First-principles data

r2SCAN+D4 predicts that Pt5AlTe2 (I4/mmm, No. 139) has a ΔHf of -0.54 eV per atom.

r2SCAN+rVV10 gives Sc2Ti5Ge2N10 (P-3m1) a shear modulus μ of 118 GPa and a Young modulus of 286 GPa.

r2SCAN predicts that the (10-11) surface of CaMg2P2 (P-3m1, No. 164) has an ionization potential (IP) of 3.99 eV.

r2SCAN predicts that the (110) surface of Cr23C6-type Fe23B6 has a surface formation energy of 2.57 J/m².

r2SCAN predicts that Mg2Pt3O8 (R-3m, No. 166) has a bulk elastic modulus of 145 GPa.

r2SCAN predicts that Fe4Co3Al (Im-3m, No. 229) has a volume per atom of 11.8 Å^3/atom.

r2SCAN gives Sc3ReC4 (Immm, No. 71) a bulk elastic modulus of 203 GPa.

r2SCAN gives NbO(PO4) (Cc, No. 9) a maximum thickness-extensional electromechanical coupling k_t² of 28.6 %, a highest longitudinal piezoelectric charge constant of 19.0 pC/N, a largest e33 over all crystal orientations of 2.81 C/m2, a maximum e31,f of 1.15 C/m2, a piezoelectric voltage coefficient g33 along the direction of its maximum of 108.1 mV m/N and a highest thin-film figure of merit for energy harvesting (e31,f²/ε) of 7.8 GPa.

DD-r2SCANH with spin-orbit coupling gives Hg4Ga2Te6IBr (P1) a theoretical electronic band gap of 1.55 eV.

r2SCAN predicts that Ba2InNpS6 (P21/c) has a mass per unit volume of 5.15 g/cm3, an energy relative to competing phases of 74 meV atom⁻¹ and a cohesive energy of the solid of 4.59 eV per atom.

r2SCAN predicts that perovskite NaMgF3 (Pnma, No. 62) has a shear modulus μ of 47 GPa and a Young modulus of 117 GPa. As measured, it has a shear modulus of 46.7 GPa (perovskite, 298 K, Voigt-Reuss-Hill average).

perturbation theory (r2SCAN) predicts that romarchite (SnO) (temperature: 900, bands: hse06, carriers: electrons, doping: 19) has an electronic relative permittivity εel provided to AMSET of 6.9.

r2SCAN+U gives TiGe2O6 (P42/mnm) a total magnetic moment per atom of 0.00 μB per atom.

HSE06 gives YGeSbTe4 (P21/m, No. 11) a theoretical electronic band gap of 0.90 eV.

r2SCAN predicts that NiFe2Al2Te3 (P-3m1, No. 164) has a maximum on-site magnetic moment of 2.89 Bohr magnetons, a magnetization of 0.00 T, a magnitude of the spin polarization at the Fermi level of 0.00 % and an energy advantage of parallel spin alignment over the best alternative arrangement of -35 meV per magnetic atom.

r2SCAN predicts that CrMnSi4 (P6222, No. 180) has a shear modulus μ of 143 GPa and a Young modulus of 347 GPa.